DFT results

According to r2SCAN meta-GGA, substitutional potassium on the zinc site in zinc indium gallium oxide (ZnInGaO4) in R3m has a shortest K–O bond length, q = 0 of 2.28 Å, a displacement of K from the lattice site in charge state 0 of 0.10 Å, a shortest K–O bond length, q = -1 of 2.28 Å and a displacement of K from the lattice site in charge state -1 of 0.10 Å.
According to HSE06 hybrid DFT, potassium at an interstitial site (K_i) in t-zirconia (remark: this charge state isn't settled) has a shortest K–O bond length, q = -1 of 2.34 Å.